Calculated properties

r2SCAN run on a-InGaZnO4 (cooling rate 3 K/ps), 12 O atoms (those within 4 Å of the defect) at an O vacancy (charge 0; the missing O was bonded to 1 In, 1 Ga and 2 Zn; nearest metals Ga at 1.6 Å, Zn at 1.9 Å, Zn at 2.5 Å, In at 2.5 Å and Ga at 3.5 Å) (remark: not checked against measurements; a learned potential made the glass) finished: average O 1s XPS binding-energy shift (initial-state approximation, referenced to the same atoms without the defect) = -0.02 eV
r2SCAN run on amorphous indium gallium zinc oxide with an atomic ratio of In:Ga:Zn = 5:1:3, 11 non-hydroxyl O atoms (those within 4 Å of the defect) at interstitial H (charge +1; as a hydroxyl; nearest metals In at 2.5 Å, In at 2.6 Å, In at 2.7 Å, In at 2.7 Å and In at 3.0 Å) (remark: not checked against measurements; a learned potential made the glass; without the cell's charged background, about 0.2 eV higher per unit of positive charge) finished: average O 1s XPS binding-energy shift (initial-state approximation, referenced to the same atoms without the defect) = 0.16 eV
r2SCAN run on amorphous indium gallium zinc oxide with an atomic ratio of In:Ga:Zn = 1:3:6, 11 O atoms (those within 4 Å of the defect) at interstitial H (charge -1; as H on metal; nearest metals Zn at 1.7 Å, In at 1.9 Å, Zn at 2.8 Å, Zn at 2.9 Å and Zn at 3.2 Å) (remark: not checked against measurements; a learned potential made the glass; usually not the lowest form at this charge; without the cell's charged background, about 0.2 eV higher per unit of positive charge) finished: average O 1s XPS binding-energy shift (initial-state approximation, referenced to the same atoms without the defect) = -0.22 eV
r2SCAN run on amorphous In-Zn oxide (In:Zn = 1:2), 12 O atoms (those within 4 Å of the defect) at an O vacancy (charge 0; the missing O was bonded to 2 In and 2 Zn; nearest metals Zn at 1.7 Å, In at 1.8 Å, In at 2.1 Å, Zn at 2.9 Å and Zn at 3.5 Å) (remark: not checked against measurements; a learned potential made the glass; it may ionize in a larger cell) finished: average O 1s XPS binding-energy shift (initial-state approximation, referenced to the same atoms without the defect) = -0.01 eV
r2SCAN run on amorphous indium gallium zinc oxide with an atomic ratio of In:Ga:Zn = 1:2:1, 12 non-hydroxyl O atoms (those within 4 Å of the defect) at interstitial H (charge +1; as a hydroxyl; nearest metals Ga at 2.4 Å, In at 2.6 Å, In at 2.7 Å, In at 2.9 Å and In at 3.0 Å) (remark: not checked against measurements; a learned potential made the glass; without the cell's charged background, about 0.2 eV higher per unit of positive charge) finished: average O 1s XPS binding-energy shift (initial-state approximation, referenced to the same atoms without the defect) = 0.05 eV
r2SCAN run on amorphous indium gallium zinc oxide with an atomic ratio of In:Ga:Zn = 5:1:6, 90 O atoms, defect-free, quenched sample 1 (remark: not checked against measurements; a learned potential made the glass) finished: mean initial-state ΔEB(O 1s) for the 6 sites with O–In coordination number 4 (zero at the mean of all O sites) = -0.03 eV, mean deviation of the initial-state 1s binding energy from the all-oxygen average for the 4 oxygen atoms bonded to 1 In, 1 Ga and 1 Zn = -0.05 eV, mean deviation of the initial-state 1s binding energy from the all-oxygen average for the 4 oxygen atoms bonded to 1 In, 1 Ga and 2 Zn = 0.40 eV, mean initial-state ΔEB(O 1s) for the 14 sites with 1 In + 3 Zn coordination (zero at the mean of all O sites) = -0.04 eV, mean initial-state ΔEB(O 1s) for the 4 sites with O–Zn coordination number 4 (zero at the mean of all O sites) = -0.12 eV
r2SCAN run on amorphous In2O3, 13 O atoms (those within 4 Å of the defect) at an O vacancy (charge 0; the missing O was bonded to 3 In; nearest metals In at 1.5 Å, In at 1.8 Å, In at 3.0 Å, In at 3.6 Å and In at 3.7 Å) (remark: not checked against measurements; a learned potential made the glass) finished: average O 1s XPS binding-energy shift (initial-state approximation, referenced to the same atoms without the defect) = -0.07 eV
PBEsol on r2SCAN geometries run on monoclinic HfO2(010) between TiN(001) electrodes with 7.5 more O per nm², model's 12 O atoms bonded to two Hf and one Ti in the monoclinic HfO2(010) in a stack (remark: atoms' shifts narrowly missed their lab check; one small model of the interface; the shift's zero is unsure by a few tenths of an eV) finished: site-averaged O 1s core-level binding-energy shift (initial-state approximation, referenced to the mean for monoclinic HfO2(010) sites 3 to 5.5 Å from the metal) = -0.12 eV, lowest O 1s binding-energy shift in the initial-state approximation, with respect to the average for atoms 3–5.5 Å from the metal in monoclinic HfO2(010) = -0.29 eV, maximum initial-state (IS) O 1s core-level binding-energy shift, with zero at the mean line 3–5.5 Å into the monoclinic HfO2(010) from the metal = 0.10 eV
r2SCAN run on amorphous indium gallium zinc oxide with an atomic ratio of In:Ga:Zn = 3:2:1, 10 O atoms (those within 4 Å of the defect) at an O vacancy (charge +2; the missing O was bonded to 3 In and 1 Ga; nearest metals Ga at 2.1 Å, In at 2.3 Å, In at 2.4 Å, In at 2.8 Å and Zn at 2.9 Å) (remark: not checked against measurements; a learned potential made the glass; includes a lasting rearrangement of the glass; without the cell's charged background, about 0.2 eV higher per unit of positive charge) finished: average O 1s XPS binding-energy shift (initial-state approximation, referenced to the same atoms without the defect) = -0.06 eV
r2SCAN run on amorphous In-Ga-Zn oxide (In:Ga:Zn = 2:3:1), 102 O atoms, defect-free, quenched sample 1 (remark: not checked against measurements; a learned potential made the glass) finished: mean initial-state ΔEB(O 1s) for the 5 sites with 3 In + 1 Zn coordination (zero at the mean of all O sites) = -0.36 eV, mean initial-state ΔEB(O 1s) for the 19 sites with 1 In + 2 Ga coordination (zero at the mean of all O sites) = 0.10 eV, mean deviation of the initial-state 1s binding energy from the all-oxygen average for the 6 oxygen atoms bonded to 1 In, 2 Ga and 1 Zn = 0.19 eV, mean deviation of the initial-state 1s binding energy from the all-oxygen average for the 13 oxygen atoms bonded to 1 In, 1 Ga and 1 Zn = -0.31 eV, mean deviation of the initial-state 1s binding energy from the all-oxygen average for the 3 oxygen atoms bonded to 1 In, 1 Ga and 2 Zn = 0.10 eV
r2SCAN run on amorphous indium gallium zinc oxide with an atomic ratio of In:Ga:Zn = 1:3:2, 13 O atoms (those within 4 Å of the defect) at an O vacancy (charge 0; the missing O was bonded to 1 In, 1 Ga and 1 Zn; nearest metals Zn at 1.7 Å, In at 2.0 Å, Ga at 2.6 Å, Zn at 3.2 Å and Ga at 3.6 Å) (remark: not checked against measurements; a learned potential made the glass) finished: average O 1s XPS binding-energy shift (initial-state approximation, referenced to the same atoms without the defect) = -0.03 eV
r2SCAN run on amorphous Ga-Zn-O with Ga:Zn = 1:5, 11 non-hydroxyl O atoms (those within 4 Å of the defect) at interstitial H (charge +1; as a hydroxyl; nearest metals Ga at 2.3 Å, Zn at 2.6 Å, Ga at 2.7 Å, Zn at 2.9 Å and Zn at 3.1 Å) (remark: not checked against measurements; a learned potential made the glass; without the cell's charged background, about 0.2 eV higher per unit of positive charge) finished: average O 1s XPS binding-energy shift (initial-state approximation, referenced to the same atoms without the defect) = 0.17 eV
r2SCAN run on amorphous In-Ga-Zn oxide (In:Ga:Zn = 2:2:1), 12 O atoms (those within 4 Å of the defect) at interstitial H (charge -1; as H on metal; nearest metals Zn at 1.7 Å, Ga at 1.7 Å, Ga at 3.1 Å, Ga at 3.4 Å and Zn at 3.5 Å) (remark: not checked against measurements; a learned potential made the glass; usually not the lowest form at this charge; without the cell's charged background, about 0.2 eV higher per unit of positive charge) finished: average O 1s XPS binding-energy shift (initial-state approximation, referenced to the same atoms without the defect) = 0.03 eV
r2SCAN run on amorphous indium gallium zinc oxide with an atomic ratio of In:Ga:Zn = 2:1:2, 91 O atoms, defect-free, quenched sample 3 (remark: not checked against measurements; a learned potential made the glass) finished: mean deviation of the initial-state 1s binding energy from the all-oxygen average for the 4 oxygen atoms bonded to 1 In, 1 Ga and 1 Zn = -0.30 eV, mean deviation of the initial-state 1s binding energy from the all-oxygen average for the 6 oxygen atoms bonded to 1 In, 1 Ga and 2 Zn = 0.06 eV, mean initial-state ΔEB(O 1s) for the 8 sites with 1 In + 3 Zn coordination (zero at the mean of all O sites) = -0.03 eV
r2SCAN run on amorphous indium gallium zinc oxide with an atomic ratio of In:Ga:Zn = 10:1:1, 12 O atoms (those within 4 Å of the defect) at interstitial H (charge -1; as H on metal; nearest metals In at 1.8 Å, In at 2.1 Å, Ga at 2.9 Å, In at 3.6 Å and In at 3.7 Å) (remark: not checked against measurements; a learned potential made the glass; usually not the lowest form at this charge; without the cell's charged background, about 0.2 eV higher per unit of positive charge) finished: average O 1s XPS binding-energy shift (initial-state approximation, referenced to the same atoms without the defect) = -0.15 eV
r2SCAN run on amorphous indium gallium zinc oxide with an atomic ratio of In:Ga:Zn = 3:1:2, 13 non-hydroxyl O atoms (those within 4 Å of the defect) at interstitial H (charge +1; as a hydroxyl; nearest metals Zn at 2.4 Å, In at 2.5 Å, Ga at 2.6 Å, Ga at 2.9 Å and In at 2.9 Å) (remark: not checked against measurements; a learned potential made the glass; includes a lasting rearrangement of the glass; without the cell's charged background, about 0.2 eV higher per unit of positive charge) finished: average O 1s XPS binding-energy shift (initial-state approximation, referenced to the same atoms without the defect) = -0.08 eV
r2SCAN run on amorphous In-Zn-O with In:Zn = 1:5, 9 non-hydroxyl O atoms (those within 4 Å of the defect) at interstitial H (charge -1; as a hydroxyl; nearest metals Zn at 2.3 Å, Zn at 2.4 Å, Zn at 2.4 Å, Zn at 2.5 Å and In at 2.8 Å) (remark: not checked against measurements; a learned potential made the glass; it may ionize in a larger cell; metals trap two of the electrons, and in HSE06 such forms are almost never as stable as charge +1; without the cell's charged background, about 0.2 eV higher per unit of positive charge) finished: average O 1s XPS binding-energy shift (initial-state approximation, referenced to the same atoms without the defect) = -0.14 eV
r2SCAN run on amorphous In-Ga-O with In:Ga = 1:5, 13 O atoms (those within 4 Å of the defect) at an O vacancy holding one H (charge -1; as H on metal; the missing O was bonded to 1 In and 2 Ga; nearest metals Ga at 1.9 Å, In at 2.0 Å, Ga at 2.4 Å, Ga at 3.4 Å and Ga at 3.6 Å) (remark: not checked against measurements; a learned potential made the glass; metals trap two of the electrons, and in HSE06 such forms are almost never as stable as charge +1; without the cell's charged background, about 0.2 eV higher per unit of positive charge) finished: average O 1s XPS binding-energy shift (initial-state approximation, referenced to the same atoms without the defect) = -0.14 eV
r2SCAN run on amorphous In-Zn oxide (In:Zn = 1:1), 19 non-hydroxyl O atoms (those within 4 Å of the defect) at an O vacancy holding two H (charge +2; as one H on metal and a hydroxyl; the missing O was bonded to 3 In and 1 Zn; nearest metals Zn at 1.9 Å, In at 2.2 Å, In at 2.2 Å, In at 2.7 Å and Zn at 3.3 Å) (remark: not checked against measurements; a learned potential made the glass; the structure isn't a minimum in HSE06; without the cell's charged background, about 0.2 eV higher per unit of positive charge) finished: average O 1s XPS binding-energy shift (initial-state approximation, referenced to the same atoms without the defect) = 0.17 eV
r2SCAN run on amorphous indium gallium zinc oxide with an atomic ratio of In:Ga:Zn = 1:1:2, 14 non-hydroxyl O atoms (those within 4 Å of the defect) at interstitial H (charge +1; as a hydroxyl; nearest metals Zn at 2.6 Å, In at 2.6 Å, In at 2.8 Å, Zn at 2.8 Å and Ga at 3.0 Å) (remark: not checked against measurements; a learned potential made the glass; without the cell's charged background, about 0.2 eV higher per unit of positive charge) finished: average O 1s XPS binding-energy shift (initial-state approximation, referenced to the same atoms without the defect) = 0.01 eV
r2SCAN run on amorphous In-Ga-Zn oxide (In:Ga:Zn = 2:1:3), 11 O atoms (those within 4 Å of the defect) at interstitial H (charge -1; as H on metal; nearest metals Zn at 1.7 Å, In at 2.0 Å, Zn at 3.0 Å, In at 3.0 Å and Zn at 3.5 Å) (remark: not checked against measurements; a learned potential made the glass; usually not the lowest form at this charge; without the cell's charged background, about 0.2 eV higher per unit of positive charge) finished: average O 1s XPS binding-energy shift (initial-state approximation, referenced to the same atoms without the defect) = -0.13 eV
r2SCAN run on amorphous indium gallium zinc oxide with an atomic ratio of In:Ga:Zn = 2:1:1, 11 O atoms (those within 4 Å of the defect) at an O vacancy (charge +2; the missing O was bonded to 1 In, 1 Ga and 1 Zn; nearest metals Ga at 2.1 Å, Zn at 2.1 Å, In at 2.3 Å, In at 3.7 Å and In at 3.8 Å) (remark: not checked against measurements; a learned potential made the glass; without the cell's charged background, about 0.2 eV higher per unit of positive charge) finished: average O 1s XPS binding-energy shift (initial-state approximation, referenced to the same atoms without the defect) = 0.47 eV
r2SCAN run on amorphous Ga-Zn-O with Ga:Zn = 2:1, 13 non-hydroxyl O atoms (those within 4 Å of the defect) at interstitial H (charge -1; as a hydroxyl; nearest metals Ga at 2.5 Å, Ga at 2.5 Å, Zn at 2.6 Å, Zn at 2.7 Å and Ga at 3.1 Å) (remark: not checked against measurements; a learned potential made the glass; metals trap two of the electrons, and in HSE06 such forms are almost never as stable as charge +1; includes a lasting rearrangement of the glass; without the cell's charged background, about 0.2 eV higher per unit of positive charge) finished: average O 1s XPS binding-energy shift (initial-state approximation, referenced to the same atoms without the defect) = -0.11 eV
r2SCAN run on amorphous In-Ga oxide (In:Ga = 1:1), 10 O atoms (those within 4 Å of the defect) at an O vacancy (charge 0; the missing O was bonded to 1 In and 2 Ga; nearest metals Ga at 1.5 Å, Ga at 1.6 Å, In at 2.3 Å, In at 3.5 Å and Ga at 3.6 Å) (remark: not checked against measurements; a learned potential made the glass; includes a lasting rearrangement of the glass) finished: average O 1s XPS binding-energy shift (initial-state approximation, referenced to the same atoms without the defect) = -0.07 eV